{"compound": "rhombohedral ordered Ga0.5In1.5O3", "space_group": "R3", "system": "with the lattice vectors of ScIn3O6", "method": "GGA-PBEsol", "remark": "doubtful", "direction-averaged hole mass mh (harmonic mean) [mₑ]": 1.653}
{"compound": "tantalum(IV) selenide", "system": "sheet, -2% equibiaxial in-plane strain", "method": "PET-OMat-S (machine-learned potential)", "remark": "without LO-TO splitting", "highest-frequency Γ mode without LO–TO splitting [cm^-1]": 262}
{"compound": "orthorhombic Co3 Ni1 Pd1 Pt1", "space_group": "Pmm2", "method": "PET-OMat-S (machine-learned potential)", "bulk modulus [GPa]": 153}
{"compound": "NaTiNBr", "space_group": "R3m", "system": "-1% biaxial strain in the (11-20) plane", "method": "GGA-PBE", "net magnetic moment μ [μB per atom]": 0.24}
{"compound": "monoclinic ordered Sn0.5Si0.25Ge0.25SSe", "space_group": "C2", "method": "SCAN", "mean atomic volume [Å^3/atom]": 27.7}
{"compound": "ZnO", "space_group": "R-3m", "system": "on the lattice of NiO", "method": "revPBE", "calculated bandgap energy [eV]": 1.58, "experimental value": "unstrained ZnO (hexagonal, P63mc): band gap 3.35 eV"}
{"compound": "monoclinic niobium(IV) bromide", "space_group": "C2/m", "system": "+4.5% biaxial strain parallel to (100)", "method": "PBE0", "calculated bandgap energy [eV]": 2.42}
{"compound": "tetragonal As1 C1 Cs1 Y2", "space_group": "P4mm", "method": "HSE06@PBE", "calculated bandgap energy [eV]": 1.12}
{"compound": "cubic Ge1 Mn2 O4", "space_group": "Fd-3m", "method": "SevenNet-l3i5 (machine-learned potential)", "remark": "not the ground state", "mean atomic volume [Å^3/atom]": 11.7}
{"compound": "MgZrO3", "space_group": "C2/m", "method": "revPBE", "remark": "doubtful: it includes the strain energy of another functional's geometry", "ΔHf [eV atom⁻¹]": -2.81}
{"compound": "tetragonal Al1 As1 S2 Se2", "space_group": "P-4", "system": "+2% axial strain in the [110] direction", "method": "PBE+D3(BJ)", "remark": "doubtful: the differences between the cells may be largely numerical noise or rounding", "electron effective mass m* [mₑ]": 0.75}
{"compound": "Sr2TiNbO6", "space_group": "I4/m", "system": "+3% biaxial strain in the (001) plane", "method": "r2SCAN+rVV10", "average DOS within approximately ±0.2 eV of the Fermi level [states/eV per atom]": 0.223}
{"compound": "Li2PbTa2O7", "space_group": "I4/mmm", "method": "SevenNet-0 (machine-learned potential)", "Voigt–Reuss–Hill shear modulus [GPa]": 68.36, "Hill Young's modulus EH [GPa]": 169.6, "elastic stiffness constant C11 [GPa]": 310.1, "elastic stiffness constant C12 [GPa]": 95.86, "elastic stiffness constant C13 [GPa]": 67.30, "elastic stiffness constant C33 [GPa]": 91.12}
{"compound": "alpha-tungstia", "space_group": "P4/nmm", "system": "-4.5% (110) biaxial strain, out-of-plane dimension fixed", "method": "GW (G0W0 from PBE)", "calculated bandgap energy [eV]": 1.20, "experimental value": "unstrained WO3 (phase not stated): band gap 2.8 eV (indirect, approximate)"}
{"compound": "orthorhombic Au2 Gd1 Sn4", "space_group": "Pnma", "method": "PBE+U", "ΔHf [eV atom⁻¹]": -0.31}
{"compound": "AgNaO", "space_group": "P4/mmm", "method": "GGA-PBE", "Voigt–Reuss–Hill shear modulus [GPa]": 28.33, "Hill Young's modulus EH [GPa]": 71.84, "elastic stiffness constant C11 [GPa]": 65.16, "elastic stiffness constant C12 [GPa]": 22.76, "elastic stiffness constant C13 [GPa]": 24.35, "elastic stiffness constant C33 [GPa]": 272.4}
{"compound": "monoclinic ordered Mg0.5Zn0.5Se", "space_group": "Cm", "method": "GGA-PBEsol", "mean atomic volume [Å^3/atom]": 24.3}
{"compound": "trigonal Se1 Sn1 Te1", "space_group": "P3m1", "system": "+2% biaxial strain parallel to (0001)", "method": "PBE+D3(BJ)", "average DOS within approximately ±0.2 eV of the Fermi level [states/eV per atom]": 0.522, "mean magnitude of the group velocity on the Fermi surface [10⁵ m/s]": 7.528, "E(ε) − E(0) [meV per atom]": 3.689, "mean in-plane stress σ∥ (positive = tensile) [GPa]": 1.107}
{"compound": "Ag3Cu2In", "space_group": "P-6m2", "system": "-1.5% biaxial strain in the (0001) plane", "method": "GGA-PBE", "strain perpendicular to the (0001) plane [%]": 1.006}
{"compound": "ordered Sn0.5Ge0.5Se1.25S0.75", "system": "sheet, +2.4% equibiaxial in-plane strain", "method": "HSE06@PBE", "remark": "doubtful", "conduction band minimum below the vacuum level [eV]": 5.54}
{"compound": "LuInGa2O6", "space_group": "P-3m1", "system": "-2% biaxial strain in the (0001) plane", "method": "GGA-PBEsol", "strain perpendicular to the (0001) plane [%]": 2.119}
{"compound": "MoReS3Se", "space_group": "Pmm2", "system": "-0.8% biaxial strain in the (010) plane", "method": "rev-vdW-DF2", "cell parameter a [Å]": 3.135, "unit-cell edge length b [Å]": 12.57, "c [Å]": 5.487, "mass density [g/cc]": 7.025, "average distance from each atom to its closest neighbor [Å]": 2.421, "d_min(Se–first shell) [Å]": 2.540}
{"compound": "rhombohedral F3 Fe3 O4 P1", "space_group": "R3", "method": "PBE+U", "ΔHf [eV atom⁻¹]": -2.27}
{"compound": "monoclinic Co2 Rh1 Ru1", "space_group": "Cm", "method": "GGA-PBEsol", "average DOS within approximately ±0.2 eV of the Fermi level [states/eV per atom]": 1.300, "mean magnitude of the group velocity on the Fermi surface [10⁵ m/s]": 2.717, "spin polarisation near the Fermi level [%]": 1.25, "largest atomic spin magnetic moment [μ_B]": 1.416}